Simulation summary

Calculations on the band of the umbrella of CH3 bonded to O (mixed with the scissor of CH2 bonded to two C; 3 modes per cell) at the reacting site after the step O-H* + Si(nPr)(OMe)3 → O-Si(nPr)(OMe)2* + MeOH on amorphous SiO<sub>2</sub> surface carrying 4.1 × 10¹⁴ OH/cm² (1.5 nm² surface cell) with r²SCAN+rVV10 (remark: one small patch, and a learned potential made the glass; the product may have lower forms) yield a band composition (share of the assigned motion) of 60 %.

With scalar-relativistic LDA, we obtain for an isolated neutral Be–Ca atom pair (collision treated classically, repulsive wall only, lowest state found, as a function of relative translational energy) (remark: not checked against measurements) a transport cross-section σ<sub>tr</sub> at E = 100 eV of 1.91 Å², a transport cross-section σ<sub>tr</sub> at E = 300 eV of 0.914 Å², a transport cross-section σ<sub>tr</sub> at E = 1000 eV of 0.352 Å² and a transport cross-section σ<sub>tr</sub> at E = 3000 eV of 0.127 Å².

Calculations on the (100) surface of Al3Ta (space group I4/mmm) (axes: 3.8 × 3.8 × 8.6 Å) with rev-vdW-DF2 (remark: not checked against measurements) yield a surface energy σ of 2.11 J/m^2.

Calculations on the reaction Si-H + NH3 → Si-NH2 + H2 of one molecule with one Si-H bond in a-SiN:H with 20 at.% H (Si<sub>44</sub>N<sub>62</sub>H<sub>26</sub> model) (average of 3 typical bonds) with rev-vdW-DF2 on r²SCAN+rVV10 geometries (remark: barely checked against measurements; the glass is a bond-switching model; probably about 0.2 eV too low, to judge by coupled cluster on molecules; at some sites it includes a lasting rearrangement of the glass) yield a transition state energy E<sub>TS</sub> (referenced to the free gas and pristine glass) of 1.84 eV.

With transition-state theory on rev-vdW-DF2//r²SCAN+rVV10, we obtain for the reaction MoO2Cl2 → MoO2Cl2* (between the inhibitors) at a full inhibitor layer of acetylacetone (enol) (bound by Hacac → C5H7O2* + ½ H2; 3.4 per nm²), less one molecule per cell, on bare TiN(100) (1.78 nm² cell, gas at 10 Pa) (remark: not checked against measurements; from a constrained structure, not a true saddle; the adsorbed precursor is ionized, so this holds only at about one per cell; the top may be a constrained point on the way into the layer; with estimated vibrations) a base-10 logarithm of the per-site net rate in s⁻¹ at 250 °C, assuming no competing reactions of 3.8, a base-10 logarithm of the per-site net rate in s⁻¹ at 400 °C, assuming no competing reactions of 3.0 and a base-10 logarithm of the per-site net rate in s⁻¹ at 550 °C, assuming no competing reactions of 2.5.

Calculations on single In atom on free-standing monolayer 1H-MoS<sub>2</sub> with a V_MoS3 vacancy complex (one Mo and three neighbouring S, cut from the upper face) (where the adatom comes to rest from above, 2D periodic sheet model with 77 atoms) with HSE06+rVV10 on r²SCAN+rVV10 geometries yield an energy of the highest occupied state referenced to the atom-side vacuum level of -5.69 eV and an E<sub>LUMO</sub> − E<sub>vac</sub> (atom side) of -4.71 eV.

With r2SCAN, we obtain for an O atom (bonded to 1 In and 3 Zn at 1.88 to 2.19 Å) in amorphous indium-zinc oxide (1:3 In:Zn) (pristine, quenched model 4) (remark: such values missed their lab check; a learned potential made the glass) an oxygen-17 quadrupolar coupling C_Q of 2.91 MHz and an asymmetry parameter of the nuclear quadrupole interaction of 0.33.

With r²SCAN on r²SCAN+rVV10 geometries, we obtain for a surface Ir atom (bonded to O and 9 Ir, and to In of the adsorbate; 1.2 Å below the adsorbate-free surface's top heavy atom; one of 3 alike) beside reacted InMe3 (split into CH3In (on Ir) and 2 × CH3 (on Ir)) on Ir(111), with a quarter layer of O in fcc hollows (2×2) (coverage 0.98 per nm²) (remark: other products may be lower) a net Bader charge of the iridium atom in the ground state of 0.06 e and a Q<sub>Bader</sub> of Ir (final state, incl. core-hole charge) of -0.08 e.

Calculations on 3C-SiC (F-43m) with As on 1.56% of the Si sites (7.6×10²⁰ cm⁻³) (periodic array of neutral dopants, at the undoped r2SCAN lattice, no spin-orbit coupling) with LAK on r²SCAN geometries (remark: the same calculation in HSE06 missed its lab check) yield a computed bandgap shift upon doping, measured between the host-like band edges of -0.029 eV.

Calculations on the gas-phase reaction Ru(Me-amd)3 + H2O → Ru(OH)(Me-amd)2 + HMe-amd (Me-amd: N,N'-dimethylacetamidinato) with ωB97M-V//PBE0-D3(BJ) (remark: not checked against measurements) yield an enthalpy of reaction at 298 K of 98.3 kJ mol⁻¹, a ΔG (298 K, 1 bar) of 84 kJ mol⁻¹, a ΔG (500 K, 1 bar) of 71 kJ mol⁻¹ and a ΔG (700 K, 1 bar) of 57 kJ mol⁻¹.

With r²SCAN+rVV10, we obtain for an isolated slab with 6 metal-atom layers built from bulk antipolar Pbca Hf<sub>0.5</sub>Zr<sub>0.5</sub>O<sub>2</sub> in the (001) orientation (10.0 x 5.2 x 5.1 Å reference cell for hkl, interleaved Hf and Zr planes, top and bottom surfaces each with 2 H<sub>2</sub>O adsorbed per 53 Å² cell) (remark: not checked against measurements) a mean bond length of surface oxygen with 2 cation neighbours of 1.98 Å, a mean Bader charge of 2-coordinate oxygen at the surface of -1.28 e, a mean bond length of surface oxygen with 3 cation neighbours of 2.09 Å, a mean Bader charge of 3-coordinate oxygen at the surface of -1.31 e, a mean bond length of surface oxygen with 4 cation neighbours of 2.20 Å and a mean Bader charge of 4-coordinate oxygen at the surface of -1.35 e.

Calculations on B on Al's site next to Mg on Al's site in wurtzite AlN (space group P63mc) (in its lowest form at each charge) with HSE06 (remark: not checked against measurements) yield a lowest eigenvalue of the elastic dipole tensor in charge state 0 (positive for lattice expansion) of -2.9 eV, an intermediate eigenvalue of the elastic dipole tensor in charge state 0 (positive for lattice expansion) of -2.5 eV and a largest principal value of the elastic dipole tensor in charge state 0 (positive for lattice expansion) of 7.8 eV.

With optB88-vdW//rev-vdW-DF2, we obtain for Mo(NH<sub>2</sub>)F* decomposition to Mo(NH<sub>2</sub>)* + F* over Mo/N-terminated β-Mo<sub>2</sub>N(001) (remark: this method puts whole depositions too far uphill) a reaction energy with each species adsorbed separately of 0.83 eV.

Calculations on the gas-phase dissociation ZrCl2(OEt)⁻ → ZrCl(OEt) + Cl⁻ with ωB97M-V//ωB97X-D3(BJ) (remark: not checked against measurements; a ground state's spin is unsure) yield a dissociation energy at 0 K of 2.78 eV.

Calculations on the point defect La<sub>Si</sub> in diamond cubic Si with DD-RSH-CAM (remark: not converged with the cell's size; less sure for a partly filled d or f shell; this method missed its lab check) yield a charge-state transition level (+1/0) referenced to the VBM of 0.52 eV, a charge-state transition level (+1/0) under the CBM of 0.57 eV, a charge-state transition level (0/−1) referenced to the VBM of 0.76 eV and a charge-state transition level (0/−1) under the CBM of 0.33 eV.

Calculations on Ta in place of Nb at the 180° domain wall on (11-20) in R3c LiNbO3 (the Y wall, charge 0, defect at (0.5, 0.5, 0.5) of the non-polar parent's rhombohedral cell, one defect per 82 Å² of wall) with HSE06 on r²SCAN+rVV10 geometries (remark: not checked against measurements) yield a defect–wall interaction energy, with attraction counted as positive of 0.050 eV and an absolute value of the defect energy difference between the two domains of 0.000 eV.

With HSE06+rVV10 on r²SCAN+rVV10 geometries, we obtain for single Cu atom on a suspended 1T-PtSe<sub>2</sub> monolayer containing a single Pt vacancy (remark: the same calculation in r2SCAN+rVV10 missed its lab check; may not be converged) a penetration transition-state energy vs. free atom of -1.98 eV and an energy relative to an adatom on the pristine sheet at the transition state for passing through of -0.27 eV.

With RPBE on r²SCAN+rVV10 geometries, we obtain for single Al atom on suspended 1H-MoS<sub>2</sub> monolayer with a 21.8° 5-7 tilt grain boundary having Mo-Mo bonds (remark: the same calculation in r2SCAN+rVV10 missed its lab check) a depth of the deepest binding site below the free-atom energy (positive if bound) of 3.04 eV and an energy relative to an adatom on the pristine sheet at its deepest site of -2.04 eV.

With HSE06-D3(BJ)//r²SCAN+rVV10 with a CCSD(T) cluster correction, we obtain for the etch step (*N)2(*NH)SiF + HF(g) + H2O(g) → (*N)2SiF2···*NH2 + H2O(g) (HF adding across the Si-N back bond (to *NH), with H2O as the proton's relay) on β-Si3N4(0001) with 6.0 OH and 6.0 NH per nm² (1.50 nm² cell) (remark: r2SCAN+rVV10 missed its lab check on barriers; a higher saddle may lie on the way; a lower path may exist; the surface is metastable, as it has a lower form) an activation barrier relative to the adsorbed reactants of 1.88 eV, a TS energy relative to isolated reactants of 0.88 eV and a backward barrier from the surface-bound products of 0.90 eV.

With scalar-relativistic MP2, we obtain for an isolated neutral Sn–Re atom pair (zero of energy at infinitely separated atoms, lowest electronic state obtained) (remark: not checked against measurements; lacks spin-orbit coupling, which matters here) an interatomic potential at 1.8 Å of 8.846 eV, an interatomic potential at 2 Å of 2.375 eV, an interatomic potential at 2.2 Å of -0.301 eV and an interatomic potential at 2.4 Å of -1.237 eV.

Calculations on an O atom (bonded to 3 Al at 1.74 to 1.97 Å; 1.1 Å from the defect's centre; 4.7 Å into the amorphous Al2O3 from the interface at the N face (000-1) of Al0.25Ga0.75N) at an O vacancy (charge +2; 3.9 Å into the amorphous Al2O3 from the interface at the N face (000-1) of Al0.25Ga0.75N) in a stack of Al<sub>2</sub>O<sub>3</sub> film on the Al<sub>0.25</sub>Ga<sub>0.75</sub>N(0001) substrate with HSE06 (remark: one small model of the interface; the glass has partly ordered; includes a wider rearrangement of the stack; atoms move off their sites) yield a ground-state O partial charge from intrinsic atomic orbitals of -0.89 e.

With DD-r²SCAN, we obtain for the point defect Os<sub>Ga</sub> in β-Ga<sub>2</sub>O<sub>3</sub> (space group C2/m) (lowest-energy configuration for each charge state) (remark: the supercell may bias an open shell's anisotropy; not checked against measurements) a slope of the defect formation energy versus biaxial strain in the (001) plane (tensile positive) for charge state 0 of -100 meV/% and a strain derivative of the defect formation energy under uniaxial tension along [100], charge state 0 of -12 meV/%.

With r²SCAN+rVV10, we obtain for the band of the rock of CH2 bonded to C and three Ru (one mode per cell) at the reacting site before the step Et* + H* → C2H6 (earlier: C2H6 dissociates at a bond to H) on Ru(0001) (clean) (1.0 nm² surface cell) (remark: such values missed their lab check in r2SCAN+rVV10) a harmonic vibrational frequency of 622 cm^-1 and a harmonic frequency of the deuterated isotopologue (D replacing H) of 470 cm^-1.

With ωB97X-D3(BJ), we obtain for gaseous GeEt (name: ethylgermanium) a centre-to-ligand Ge–C distance of 1.987 Å.